## hydroxylated α-Al$_{2}$O$_{3}$(0001) termination with 15.3 μ-OH/nm², Al atom (in C3H9Al, which has no bond to the surface; bonded to 3 C) of the adsorbed product of the step O-SiMe3* + Al2Me6 → O-Al2Me5* + SiMe4 (earlier: SiMe3(NMe2) binds at O-H and loses NMe2 as HNMe2), adsorbate coverage of 0.73 per nm²
HSE06 ΔSCF on r2SCAN+rVV10 geometries results
remark: not checked against measurements; the product may have lower forms
core-level Al 2p3/2 binding-energy shift (relative to Al bonded to 4 C in gaseous Al2Me6): -1.70 eV

## Si(111) with a full layer of F, one on each top Si atom, etch step (*Si)3Si• + XeF2(g) → (*Si)3SiF + XeF(g) (the dangling bond taking F from XeF2), surface area of 1.15 nm² per cell
HSE06-D3(BJ)//r2SCAN+rVV10 with a CCSD(T) cluster correction results
remark: this method missed its lab check on barriers; no saddle was found; semilocal DFT tends to lower or remove radicals' barriers; the barrier from the intact adsorbed state is unknown
effective activation energy E$_{a}$,eff (largest uphill climb from any state to a later one, desorption included): 0.11 eV

## gas-phase dissociative ionization e⁻ + AlMeI → AlMe⁺ + I + 2 e⁻
PBE0-D3(BJ)//ωB97X-D3(BJ) results
remark: not checked against measurements
thermodynamic threshold (T = 0 K): 10.00 eV

## low-density a-InGaZnO$_{4}$ model with ρ = 4.75 g·cm⁻³, O atom (bonded to 2 In, 1 Ga and 1 Zn at 1.90 to 2.22 Å), undefected host, quenched structure no. 5
HSE06 on r2SCAN geometries results
remark: such values missed their lab check; a learned potential made the glass
electric quadrupole coupling constant C_Q of the O-17 nucleus: -1.94 MHz

## the aqueous reaction NH2OH + Si(OH)3(OB(OH)2) → B(OH)2(ONH2) + Si(OH)4, undissociated molecules at 1 mol/L in pure water, no explicit solvent
ωB97M-V/SMD//B3LYP-D4 results
remark: checked against only a few measurements
Gibbs free energy of reaction at 25 °C: -3.8 kJ/mol
E$_{el}$(products) − E$_{el}$(reactants): -0.4 kJ/mol

## clean InP(001)-2×4 with mixed dimers, neutral S atom on P's site, 2.77 nm² cell
r2SCAN+rVV10 results
remark: includes a rearrangement of the surface
Bader charge of the S atom (in the fifth atomic layer): -1.00 e

## low quartz (SiO$_{2}$), oxygen-site vacancy next to an oxygen-site vacancy, -1 charge state, S = 1/2, symmetry close to C2
r2SCAN on HSE06 geometries results
N↑ − N↓ summed over all O atoms: 0.25 electrons
N↑ − N↓ summed over all Si atoms: 0.75 electrons

## Ge(100)-(2×1) surface made up of H–Ge–Ge–OH dimers with all OH groups on one side of the row, band of the rock of CH3 bonded to Si (mixed with the antisymmetric Si-C stretch of CH3 bonded to Si; the 2nd highest in wavenumber of 3 such; 2 modes per cell) at the reacting site after the step O-H* + SiMe3(NMe2) → O-SiMe3* + HNMe2, in-plane cell area of 1.3 nm²
r2SCAN+rVV10 results
remark: the product may have lower forms
mean harmonic wavenumber weighted by IR intensity: 756 cm⁻¹
ω$_{harm}$ (D in place of H): 620 cm⁻¹

## gaseous IMe, name: 1,3-dimethylimidazol-2-ylidene
ωB97X-D3(BJ) results
shortest C–H bond length: 1.087 Å
greatest internuclear distance among the carbon–hydrogen bonds: 1.101 Å
shortest N–C bond length: 1.363 Å
greatest internuclear distance among the nitrogen–carbon bonds: 1.451 Å
C–C bond distance: 1.356 Å

## Zr6CuBi2 in P-62m, r2SCAN structure
PBEsol results
mean Fermi velocity v$_{F}$: 2.72 ×10⁵ m/s

## nonpolar o-phase (Pbcn) HfO$_{2}$ (100) film with 6 layers of metal ions and vacuum on both sides, indices based on a 4.9 × 5.7 × 5.2 Å unit cell, -3% in-plane biaxial strain, no adsorbates
LDA on r2SCAN+rVV10 geometries results
remark: not checked against measurements
bulk energy change from the unstrained monoclinic (P21/c) phase to the parent crystal at the slab's strain: 191.4 meV per cation

## polar Pca2₁ HfO$_{2}$ containing Sr on 6.25% of cation sites together with compensating O-site vacancies on 3.12% of O sites, unstressed, one Hf$_{30}$Sr$_{2}$O$_{62}$ SQS, uniform polarization inversion, SA-type oxygen displacement across the cation planes, Pbcm structure on the path
r2SCAN+rVV10 results
remark: this method missed its lab check; real films switch at far lower fields
E$_{c}$ (intrinsic, max. path slope, forward): 18.3 MV/cm
ideal coercive field from the steepest point of the switching energy profile, backward: 18.3 MV/cm

## amorphous 2:3:1 indium-gallium-zinc oxide, Ga atom (neighbours O at 1.87, 1.89, 1.91, 1.93 and 2.00 Å; nearest metal Ga at 2.84 Å; 2.24 Å from the defect) at an O vacancy (charge +2; the missing O was bonded to 1 In and 2 Ga; nearest metals In at 2.2 Å, Ga at 2.2 Å, Ga at 2.3 Å, In at 3.4 Å and Zn at 3.4 Å)
HSE06 on r2SCAN geometries results
remark: such values missed their lab check; a learned potential made the glass
C_Q(⁷¹Ga): 18.4 MHz
EFG asymmetry parameter η: 0.35

## gas-phase negative ion formation via e⁻ + RuBr$_{2}$ → RuBr⁻ + Br
CCSD(T)//ωB97X-D3(BJ) results
remark: not checked against measurements
thermodynamic threshold (T = 0 K): 1.82 eV

## GaN:La (16.7 cat%), layered hexagonal structure with the layers fixed flat, lattice-matched in plane to wurtzite (0001), biaxially strained by +3%, one SQS supercell (Ga$_{40}$La$_{8}$N$_{48}$)
r2SCAN results
remark: not checked against measurements
energy referenced to the wurtzite film: 357.9 meV per formula unit

## surface reaction CH$_{3}$CHOH_ads → CH$_{3}$CHO_ads + H_ads on single-crystal W(110)
RPBE//rev-vdW-DF2 results
reaction barrier measured from the adsorbed reactant: 0.63 eV

## bare Pt(111) surface, reaction HfCl4 → HfCl3* + Cl* at a full inhibitor layer of bis(dimethylamino)dimethylsilane (bound by SiMe2(NMe2)2 → SiC6H17N2* + ½ H2; 1.2 per nm²), less one molecule per cell,, A = 1.67 nm² per cell
r2SCAN+rVV10 results
remark: not checked against measurements; an unconfirmed saddle
transition-state energy relative to the separated reactants: -2.02 eV
reaction barrier from the adsorbed state: 0.46 eV
ΔE$_{TS}$ = E$_{TS}$(with inhibitor) − E$_{TS}$(without inhibitor), best site on each surface: -0.34 eV

## β-Si$_{3}$N$_{4}$(0001) surface terminated with 6.0 NH$_{2}$ and 6.0 NH per nm², band of the N-C stretch of CH3 bonded to N (the 3rd highest in wavenumber of 3 such; 2 modes per cell) at the reacting site after the step N-H* + Hf(NEtMe)4 → N-Hf(NEtMe)3* + HNEtMe, in-plane cell area of 1.5 nm²
r2SCAN+rVV10 results
remark: the product may have lower forms
d$_{avg}$ of the bonds involved in the stretching mode: 1.457 Å
Cartesian IFC between the bonded atoms in the bond direction: 18.8 eV/Å²
assigned motion's contribution to the vibrational band: 27 %

## fluorine substituting for oxygen in amorphous indium gallium oxide with In:Ga = 3:1, at an O position whose bonds measured 1.89 and 1.98 Å to Ga and 2.15 and 2.45 Å to In before the defect was created
HISS results
remark: a learned potential made the glass; not checked against measurements; one site in one model
(1+/1-) thermodynamic transition level below the conduction band edge: -1.39 eV

## Si-terminated fluorite NiSi2(111) / 7 atomic planes of N-terminated rock-salt TaN(111) / Si-terminated fluorite NiSi2(111) junction, bottom/middle/top, surface cell ratio 3:4:3, ε$_{max}$ = 3%, in-plane rotation of close-packed rows between adjacent crystals 30° (lower interface), 30° (upper interface), leads co-oriented
PBEsol results
remark: the same calculation in r2SCAN missed its lab check; an idealized interface
work of adhesion between the TaN and the upper NiSi$_{2}$: 1.30 J/m^2

## fluorinated β-phase Ga$_{2}$O$_{3}$(010) with 11.6 F per square nanometre, reaction Ga* + 3 F* + 2 iPrOH(g) → Ga vacancy + GaF(OiPr)2(g) + 2 HF(g) at a top Ga atom (originally bonded to 3 F and 2 O), surface area of 1.37 nm² per cell
RPBE//r2SCAN+rVV10 results
remark: r2SCAN+rVV10 missed its lab check on which materials etch; the surface is metastable, as it has a lower form
overall reaction energy, normalized per atom removed: 2.81 eV

## c-Ge (Fd-3m) containing 1.4×10²¹ Bi atoms per cm³ on lattice sites (3.12 at.%), periodically repeated neutral dopants, lattice constants fixed at the undoped r2SCAN values, no SOC, L-point conduction band edge
TASK on r2SCAN geometries results
remark: not checked against measurements
E$_{F}$ relative to the CB edge (undoped host, rigid bands, equal number of added electrons): 0.564 eV
D(E$_{F}$) for rigid bands of the pure host at matched electron density: 6.5e+21 per eV per cm³

## Ti-doped t-Hf$_{0.5}$Zr$_{0.5}$O$_{2}$ (P42/nmc, 3.12% Ti on cation sites), σ = 0, single SQS configuration, Zr$_{16}$Hf$_{15}$TiO$_{64}$
r2SCAN+rVV10 results
Z*(Ti), mean: 4.98 e
Z*(Hf), mean: 5.33 e
Z*(Zr), mean: 5.41 e
Z*(O), mean: -2.68 e

## an extra Cu atom in amorphous Al3O3N, charge +1, mean over cells' lowest sites
r2SCAN results
remark: a learned potential made the glass
net Bader charge of Cu: 0.55 e
net magnetic moment (spin): 0 μB